{"compound": "GaCuSTe", "space_group": "Amm2, no. 38", "method": "PET-MAD-S 1.6 (machine-learned potential)", "VRH shear modulus G [GPa]": 24.23, "Young's modulus (Voigt–Reuss–Hill average) [GPa]": 64.16, "highest zone-center phonon frequency of the computed cell [1/cm]": 343.8, "ΔE relative to the I212121 configuration [meV per atom]": 69.38}
{"compound": "Zn2SeTe", "space_group": "P3m1, no. 156", "method": "PET-OMAD-S (machine-learned potential)", "VRH shear modulus G [GPa]": 24.88, "Young's modulus (Voigt–Reuss–Hill average) [GPa]": 64.82, "C11 [GPa]": 90.15, "C12 [GPa]": 40.84, "C13 [GPa]": 31.12, "C33 [GPa]": 106.9}
{"compound": "InB2N3", "space_group": "Cm, no. 8", "method": "PET-OMAD-S (machine-learned potential)", "VRH shear modulus G [GPa]": 64.08, "Young's modulus (Voigt–Reuss–Hill average) [GPa]": 169.2}
{"compound": "PbCdSeTe", "space_group": "R3m, no. 160", "method": "MACE-MPA-0 (machine-learned potential)", "VRH shear modulus G [GPa]": 14.89, "Young's modulus (Voigt–Reuss–Hill average) [GPa]": 39.49, "C11 [GPa]": 60.45, "C12 [GPa]": 32.67, "C13 [GPa]": 25.59, "C33 [GPa]": 53.15}